[PET-OMat-S (machine-learned potential)] PdRb2SSe in Imm2 (remark: without LO-TO splitting): maximum zone-center phonon frequency (no LO-TO splitting) = 293 cm-1